Calculated properties

With PET-OMAD-S (machine-learned potential), we obtain for Cu<sub>2</sub>NBr in P-4m2 a formation energy from the elements of 0.37 eV atom⁻¹.